Computed values

amorphous SiO2 with 4.1×10¹⁴ OH/cm², WF6 adsorbed, 1.45 nm² of surface per supercell | HSE06-D3(BJ)//r2SCAN+rVV10 (remark: not checked against measurements; one patch of a glass that a learned potential made; the slab has a lower form) | energy of molecular adsorption, with negative values meaning bound -0.63 eV